We ran r2SCAN+rVV10 on the reaction Mo(CO)2(NO)* + H2 → MoH(CO)2(NO)* + H* (with that H on an atom that held the fragment) on amorphous WO3 with 4.1 OH per nm² (a model of tungsten's native oxide), carrying the product of O-H* + Mo(MeCp)(CO)2(NO) → O-Mo(CO)2(NO)* + MeCpH (1.46 nm² cell) (remark: one patch of a glass that a learned potential made; the path was followed in a higher electronic state; the precursor's own reaction is doubtful) and found that its length of the new H-O bond in the product is 0.97 Å and its length of the new Mo-H bond in the product is 1.75 Å.
When tricarbonyl(trimethylenemethane)ruthenium adsorbed on a full inhibitor layer of butanethiol (bound by BuSH + NH2* → C4H9S* + NH3; 3.4 per nm²) on Si(100)-(2×1), with one NH2 and one H on each dimer, and every NH2 on the same side of the row (1.18 nm² cell) is calculated with transition-state theory on optB88-vdW//r2SCAN+rVV10 (remark: not checked against measurements; with estimated vibrations), the log10 of the rate constant of molecular desorption in s⁻¹ (150 °C) is 11.6 and the log10 of the rate constant of molecular desorption in s⁻¹ (250 °C) is 12.7.